Calculated properties

At the r2SCAN meta-GGA level, Sc3Cu4 [I4/mmm, tetragonal] shows a bulk modulus of 95 GPa.
According to MACE-MPA-0 (machine-learned potential), Mg2ZrNi4Ge [P4/mmm, tetragonal] has a volume of 14.2 Å³/atom.
According to MACE-MPA-0 (machine-learned potential), MnFe5Ni2 [Pmmm, orthorhombic] has a shear modulus (Hill average) of 58.18 GPa, a Young's modulus (Hill average) of 155.8 GPa, a Poisson's ratio (Hill average) of 0.339, a longitudinal speed of sound in a polycrystal of 5.479 km/s, a transverse speed of sound in a polycrystal of 2.705 km/s and an elastic Debye temperature of 397.2 K.
According to PET-OMat-S (machine-learned potential), Cd5HgSTe5 [Pmm2, orthorhombic] has a lowest optical phonon at the zone centre (negative if imaginary) of 22.68 cm⁻¹.